Calculated properties

| Formula | System | Theory | Remark | Result |
|---|---|---|---|---|
| β-silicon nitride | Si_N-V_N associate, charge state +1, C1 symmetry | RPBE at r2SCAN's lattice | - | bond length Si-N (at the defect) 1.956 Å |
| α-cristobalite SiO2(101) with 4.9 single silanols per nm² | Si atom (in Cl4H2NSi2; bonded to N, Cl and Si, and to O of the surface) of the adsorbed product of the step O-Si(SiCl3)Cl2* + NH3 → O-Si(SiCl3)Cl(NH2)* + HCl (earlier: Si2Cl6 binds at O-H and loses Cl as HCl; SiCl3 = trichlorosilyl), coverage 0.61 per nm² | r2SCAN+rVV10 | the product may have lower forms | bond length Si-N 1.72 Å; bond length Si-Cl 2.05 Å; bond length Si-Si 2.35 Å; bond length Si-O (to the surface) 1.60 Å; height above the adsorbate-free surface's top heavy atom 1.5 Å |